Simulation summary

[PBEsol ΔSCF on r2SCAN+rVV10 geometries] amorphous InGaZnO4 surface at a coverage of 6.9 OH per nm², surface Ga atom (bonded to 3 O, and to N of the adsorbate; 1.3 Å below the adsorbate-free surface's top heavy atom) beside the adsorbed product of the step O-Sn(NMe2)3* + H2O → O-Sn(NMe2)2(OH)* + HNMe2 (earlier: Sn(NMe2)4 binds at O-H and loses NMe2 as HNMe2), surface coverage 0.86 nm⁻² (remark: its lab check passed, but had no case like this; one small patch, and a learned potential made the glass; the surface is metastable, as it has a lower form; the product may have lower forms): core-level Ga 2p3/2 binding-energy shift (relative to the substrate's own line) = 0.36 eV